Simulation summary

gaseous GaMe2(iBu) (name: isobutyldimethylgallium) was studied in ωB97M-V//ωB97X-D3(BJ), where its energy change on structural relaxation of the cation after vertical ionization equals -0.97 eV.

Within LAK on r2SCAN geometries, an O atom (bonded to 1 In and 2 Ga; 2.87 Å from the defect) at an O vacancy holding one H (charge +1; as H on metal; the missing O was bonded to 1 In, 1 Ga and 1 Zn; nearest metals In at 1.7 Å, Ga at 2.1 Å, Zn at 2.2 Å, Zn at 2.8 Å and Ga at 3.0 Å) in a-InGaZnO₄ obtained at a quenching rate of 3 K ps⁻¹ (remark: such values missed their lab check; a learned potential made the glass) is found to have a ¹⁷O quadrupole coupling constant (C_Q) of 3.48 MHz.

Within r2SCAN+rVV10, the reaction Si-CH3 + H2O → Si-OH + CH4 of one molecule with one Si-CH3 bond in low-k organosilicate glass (SiCOH) with a 1:3 CH3:Si ratio (Si₃₀C₁₀O₅₅H₃₀ supercell) (at one 1.83 Å bond picked for a low product, with the attacked Si bonded to 3 O and 1 C, and the leaving C to 3 H and 1 Si at angles of 109°, 112° and 113° to the bond, with the molecule beside it, before it reacts) (remark: the glass is a bond-switching model) is found to have a q_Bader(attacked Si) of 3.14 e, a Bader charge of the leaving carbon of -0.71 e, a Bader charge on the O atom of the molecule of -1.26 e and an atoms-in-molecules (AIM) net charge of the transferred hydrogen of 0.63 e.

CHCC* → CH* + C2* on TiSi₂(021) (C49, Si-term., a < c < b) was studied in optB88-vdW//rev-vdW-DF2 (remark: not checked against measurements), where its reaction energy at infinite separation of the adsorbed species equals 0.21 eV.